DFT results

- CsCl-type PdCu: PBEsol avg. Fermi velocity vF 3.714 10⁵ m/s, polarization-averaged intraband plasma energy 5.999 eV, ⟨ρλ⟩ (orientational average) 8.578 10⁻¹⁶ Ω m²